compound & system & method & remark & binding energy of occupied level 16, counted from the highest, with levels of like energy grouped [eV] & binding energy of occupied level 17, counted from the highest, with levels of like energy grouped [eV] & binding energy of occupied level 18, counted from the highest, with levels of like energy grouped [eV] & binding energy of occupied level 19, counted from the highest, with levels of like energy grouped [eV] & binding energy of occupied level 20, counted from the highest, with levels of like energy grouped [eV] & binding energy of occupied level 21, counted from the highest, with levels of like energy grouped [eV] \\
\hline
gaseous 4-FC6H4NH2 & name: 4-fluoroaniline & G0W0@ωB97X-D3(BJ)//ωB97X-D3(BJ) & not checked against measurements & 20.5 & 23.2 & 23.8 & 26.3 & 28.7 & 37.5 \\